Computed values

Compound & System & Theory & Remark & Imaginary vibrational frequency of H in the fixed host (lowest of three modes) [cm⁻¹] & Middle of the three H normal-mode frequencies in a rigid host [cm^-1] & ω_max of the three H vibrational modes in the frozen-host approximation [cm^-1] \\
\hline
added hydrogen atom in amorphous Ti37Al27C36 & in one cell, at the highest saddle of the easiest endless path, with nearby atoms Al 1.66, Ti 1.83, C 2.14 Å away & r²SCAN & a learned potential made the glass & 619 & 878 & 1745 \\
added hydrogen atom in amorphous Mo2C & individual cell, highest-lying saddle on the easiest path for long-range transport, local environment: Mo at 1.74, 1.77, 1.77 Å & r²SCAN & a learned potential made the glass & 715 & 1752 & 2014 \\
added hydrogen atom in amorphous Ta36Si14N50 & in one cell, at the highest saddle of the easiest endless path, with nearby atoms Si 1.56, Ta 1.81, Ta 1.84 Å away & r²SCAN & a learned potential made the glass & 753 & 1687 & 2025 \\
an extra H atom in amorphous Ti60Ni40 & in one cell, at the highest saddle of the easiest endless path, with nearby atoms Ni 1.63, Ni 1.65, Ti 1.93, Ti 2.22, Ti 2.32 Å away & r²SCAN & a learned potential made the glass & 377 & 1065 & 1521 \\